First-principles data

gaseous MnCp(CO)2(OH2), name: aquadicarbonyl(cyclopentadienyl)manganese by ωB97M-V without VV10//ωB97X-D3(BJ) (remark: not checked against measurements) => mean static electronic polarizability 17.1 Å³